First-principles data

isolated neutral Mo–Cs atom pair, lowest electronic state found, classical scattering by the repulsive part of the potential, by centre-of-mass energy by scalar-relativistic PBE0 (remark: not checked against measurements) → σ_m at 100 eV 5.67 Å², σ_m at 300 eV 3.59 Å², σ_m at 1000 eV 1.96 Å², σ_m at 3000 eV 1.06 Å²
N occupying the oxygen site in amorphous 1:2:1 In-Ga-Zn oxide, at an O site originally bonded to Ga at 1.88 Å, Ga at 1.93 Å, Ga at 1.98 Å by hybrid DFT (HSE06) (remark: a learned potential made the glass; not checked against measurements, and a related check on crystals missed; a single hole may be bound too weakly; one site in one model) → (+/0) level's depth below the conduction band minimum 0.65 eV, (+/0) level relative to the valence band maximum 2.03 eV
P21/c Hf0.5Zr0.5O2 with 3.12% of the cations replaced by Mg, charge-balanced by O vacancies at 1.56% site concentration, clamped to the polar phase's (001) plane at 0% biaxial strain, in its own lowest orientation, one quasi-random Zr16Hf15MgO63 cell by DFT (r2SCAN) (remark: not checked against measurements) → ε_r^S (static, mean) 18.6, out-of-plane static dielectric constant (constant strain, long axis parallel to the film normal, twofold axis perpendicular to it) 15.8, average high-frequency dielectric constant ε_∞ 4.66, lowest principal static dielectric constant at constant strain 15.4, middle eigenvalue of the static dielectric tensor at fixed strain 20.1, highest principal static relative permittivity at constant strain 20.4
gaseous GaH2(NMe2)⁻, doublet, anion of: (dimethylamido)dihydridogallium by ωB97X-D3(BJ) (remark: the ion is at best metastable) → Hirshfeld charge on Ga -0.11 e, net Hirshfeld charge on each monatomic H ligand of the central Ga -0.21 e, net Hirshfeld charge on the dimethylamide ligand -0.47 e, Hirshfeld spin density on Ga 0.75, Hirshfeld atomic spin population of each lone hydrogen atom on the central gallium 0.06, Hirshfeld ρ_spin(NMe₂) 0.14
hydroxylated α-Al2O3(0001), with 15.3 bridging OH per nm², after adsorbing 4.4 HF per nm², removal of one surface atom as H2O(g), 1.37 nm² cell by RPBE//r2SCAN+rVV10 (remark: not checked against measurements; a rebuilt layer, which a real surface needn't reach; an upper bound) → minimum removal energy over the sites sampled, any ligands coming from the surface 0.36 eV
β-Si3N4(0001) with mixed OH/NH termination (6.0 and 6.0 groups per nm², respectively), reaction O-H* + HfCl4 → O-HfCl3* + HCl, 1.50 nm² cell, gas at 10 Pa by transition-state theory on rev-vdW-DF2//r2SCAN+rVV10 (remark: this method missed its lab check on sticking probabilities; a lower path may exist; includes a surface proton's move; the slab has a lower form) → common logarithm of the net per-site reaction rate in s⁻¹ at 150 °C, competition from other reactions ignored -5.7, common logarithm of the net per-site reaction rate in s⁻¹ at 250 °C, competition from other reactions ignored -4.3, common logarithm of the net per-site reaction rate in s⁻¹ at 350 °C, competition from other reactions ignored -3.8, common logarithm of the net per-site reaction rate in s⁻¹ at 450 °C, competition from other reactions ignored -3.4
elementary step SiI3CH3* + * → SiI2CH3* + I* on C54-TiSi2(111) with Si termination by optB88-vdW//rev-vdW-DF2 (remark: the same calculation in rev-vdW-DF2 missed its lab check) → barrier height from the adsorbed reactant to the transition state 0.31 eV, transition-state level on the energy profile, with the gas-phase reactant as zero -0.46 eV
CoSi2 (space group Fm-3m), free-standing (111) slab, 1.23 nm thick,, 12 atomic layers, both faces Si-terminated and cut 0.77 Å above the next Co layer, with 8.2 F atoms/nm² adsorbed in an ordered layer on the top face, 300 K, current along [10-1], by projection on atomic spheres by DFT (r2SCAN) → G_ads/G_total (ballistic, adsorbed F) 0.8 %, layer-resolved ballistic conductance fraction (layer 1 from the top, Si plane) 2.3 %, layer-resolved ballistic conductance fraction (layer 2 from the top, Co plane) 16.2 %, layer-resolved ballistic conductance fraction (layer 3 from the top, Si plane) 2.1 %, layer-resolved ballistic conductance fraction (layer 4 from the top, Si plane) 2.1 %, layer-resolved ballistic conductance fraction (layer 5 from the top, Co plane) 16.5 %
breakdown of Rh(CO)4 already adsorbed on rhodium (111) into Rh(CO)3* and CO* by rev-vdW-DF2 (remark: this method missed its lab check; a ligand is bound by another atom than usual; no saddle, as the path falls straight to the products) → maximum energy along the proposed reaction path, relative to the adsorbed reactant 0.02 eV
zinc-blende GaAs (space group F-43m), hydrogen-on-arsenic substitution (HAs), neutral, H relaxed off the site, like an interstitial beside a vacancy by hybrid DFT (HSE06) (remark: from a small supercell, whose images affect the defect strongly) → shortest H–Ga distance among the neighbors of H and of its initial site 1.58 Å, length of each of the 2nd through 3rd shortest H–Ga contacts, counting neighbors of H and of its unrelaxed position 2.79 Å, distance r(H–Ga) to the 4th nearest Ga (counting atoms neighbouring H or its site before relaxation) 3.03 Å, H–As distance for the 2 nearest As atoms among the neighbors of H and of its initial site 3.24 Å
Ge (space group Fd-3m), B_Ge at the (111) extrinsic stacking fault, charge 0, with its carrier, as in a heavily doped crystal by PBEsol on rescaled r2SCAN geometries (VASP) (remark: not checked against measurements) → segregation energy at the site closest to the fault plane (negative = bound) 0.002 eV
monoclinic ZrO2 (space group P21/c), Pd on Zr's site, in its lowest form at each charge by hybrid DFT (HSE06) (remark: the supercell may bias an open shell's anisotropy; not checked against measurements) → lowest of the three principal elastic dipole components, charge -1, Fermi level pinned to the VBM (positive = lattice dilation) -2.5 eV, middle principal elastic dipole moment at charge -1, Fermi level at VBM (sign convention: positive expands the crystal) 2.4 eV, largest principal value of the elastic dipole tensor in charge state -1 with the Fermi level at the VBM (positive for lattice expansion) 6.7 eV
Si adatom on LaSi2(001) (ThSi2 prototype, Si-terminated), ideal cut, lowest-energy termination by DFT-PBEsol (remark: the same calculation in r2SCAN missed its lab check on pure metals' adatoms; this ideal face wouldn't be stable in equilibrium) → E_mig along the faster of two orthogonal surface directions 0.83 eV, migration energy along the slower of two perpendicular surface directions 0.83 eV
diamond cubic Si (space group Fd-3m), Zn on Si's site, net spin 2 μB at charge 0 and 1 μB at charge -1 by DFT (r2SCAN) (remark: the spin is unsure; such energies were too low in their lab check) → vertical optical emission energy, conduction band to defect, charge 0 before capture 0.53 eV, Franck-Condon photoionization energy for electron release from charge -1 0.61 eV, vertical photoluminescence energy for hole capture at charge -1 0.16 eV, vertical valence-band-to-defect transition energy, initial charge 0 0.24 eV
Nb,N-codoped t-ZrO2 (P42/nmc) with 3.12% Nb on the cation sublattice and 1.56% N on the anion sublattice, stress-free, one quasi-random Zr31NbO63N cell by DFT-PBEsol (remark: the same calculation in r2SCAN+rVV10 missed its lab check) → energy difference from the polar Pca2_1 phase, E − E(Pca2_1) 25.1 meV per formula unit
gaseous TeO2(OH), name: hydroxodioxotellurium by ωB97M-V without VV10//ωB97X-D3(BJ) (remark: not checked against measurements) → mean electronic polarisability at zero frequency 7.13 Å^3
gas-phase bond fission of PtF2 yielding PtF + F by B2GP-PLYP-D3(BJ)//ωB97X-D3(BJ) (remark: not checked against measurements) → ΔE_diss(0 K) 4.45 eV
gaseous ZrCl4(thf)⁻, doublet, anion of: tetrachloro(tetrahydrofuran)zirconium by ωB97X-D3(BJ) → smallest zirconium–chlorine internuclear separation (central atom to ligand) 2.453 Å, maximum Zr–Cl distance (central atom to ligand) 2.472 Å, distance between the zirconium and oxygen atoms 2.363 Å, smallest angle between two Zr–Cl bonds at the same Zr atom 94 deg, widest angle at zirconium between two Zr–Cl bonds 128 deg, minimum Cl-Zr-O angle 79 deg
non-crystalline SiO2 of normal mass density from a bond-switching simulation, one Kr atom, at one cell's bottleneck, in a ring of 7 Si and 7 O atoms, centred 2.27 Å from the nearest atom of the undisturbed glass, closest contact Kr to O 2.65 Å by r2SCAN on r2SCAN+rVV10 geometries (remark: the same calculation in r2SCAN+rVV10 missed its lab check on average over such films; the glass is a bond-switching model) → permeation energy barrier ΔE_perm (top of the easiest pathway through the glass, with the free gas as zero) 1.64 eV, diffusion activation energy E_D (maximum along the most favourable pathway through the glass, measured from the most stable site) 1.74 eV
anatase TiO2 co-doped with 1 Al and 1 Ta on Ti sites per 16 formula units, lowest arrangement found, stress-free, space group Pmm2, the ideal anatase cell's axes a ≤ b, single domain at 0 K and fixed strain by DFT (LDA) (remark: the same calculation in r2SCAN+rVV10 missed its lab check) → avg. static dielectric constant κ 38.7, ε_s along a 44.9, static permittivity in the b direction 46.4, c-axis static κ 24.7
substitutional F at the O site in low-density amorphous InGaZnO4 (ρ = 4.75 g/cm³), Fermi level at the conduction band minimum, against ½F2 and ½O2 by HISS (remark: a learned potential made the glass; not checked against measurements; some of its traps are shallow in r2SCAN, and may ionise in a larger cell) → site-to-site standard deviation of the formation energy in charge state -1 0.54 eV
wurtzite GaN with B on 4.17% of the cation sites, (0001) film at -3% biaxial strain, one quasi-random Ga46B2N48 cell, single domain by DFT (LDA) (remark: not checked against measurements) → elastic stiffness coefficient c11 (Voigt notation) 430 GPa, elastic stiffness coefficient c12 (Voigt notation) 189 GPa, elastic stiffness coefficient c13 (Voigt notation) 119 GPa, elastic stiffness coefficient c33 (Voigt notation) 489 GPa, elastic stiffness coefficient c44 (Voigt notation) 94 GPa
NiAl (space group Pm-3m), Ni vacancy at the antiphase boundary on (110), with a shift of 1/2[1-11], after sliding sideways from the ideal structure by DFT (r2SCAN) → V_rel (far from the fault) -2.9 Å^3
amorphous In-Ga-Zn-O (In:Ga:Zn = 10:1:1), O atom (bonded to 4 In; 3.40 Å from the defect) at an O vacancy (charge 0; the missing O was bonded to 2 In and 1 Ga; nearest metals Ga at 1.8 Å, In at 2.1 Å, In at 2.6 Å, In at 3.1 Å and In at 3.2 Å) by DFT (r2SCAN) (remark: such values missed their lab check; a learned potential made the glass; it may ionize in a larger cell) → C_Q(¹⁷O) 3.07 MHz, quadrupole asymmetry parameter η 0.68